GGA-PBEsol predicts that tetragonal Cu1 Ga1 Nb4 [I422] has a ΔH_f of -0.11 eV/atom.